Computed values

rev-vdW-DF2 run on reaction Sc(Me-amd)3* → Sc(Me-amd)2* + Me-amd* on Al/Sc-terminated Al3Sc(111) precovered with 10.3 Sc per nm², 2.03 nm² cell, Me-amd: N,N'-dimethylacetamidinate (remark: the surface itself rearranges; the program warned about an electronic state) finished: Sc-N bond length in the transition state (breaking bond) = 3.20 angstrom, rigid-slab imaginary frequency at the first-order saddle point, given as a positive number = 62 1/cm, net charge on the adsorbate at the saddle point (Bader partitioning) = -5.40 e, change in forward activation energy on including zero-point energy = -0.02 eV
rev-vdW-DF2 run on reaction Sc(N(CH3)2)2* + H* → Sc(N(CH3)2)* + HN(CH3)2* on Sc/Si-terminated ScSi(010) (axes c < a < b) (remark: the saddle is only one stage's, and another may be higher; DFT didn't follow the whole path) finished: Sc-N bond length in the transition state (breaking bond) = 2.14 angstrom, length of the forming N-H bond in the transition state = 1.31 angstrom, rigid-slab imaginary frequency at the first-order saddle point, given as a positive number = 1089 1/cm, net charge on the adsorbate at the saddle point (Bader partitioning) = -0.18 e, change in forward activation energy on including zero-point energy = 0.01 eV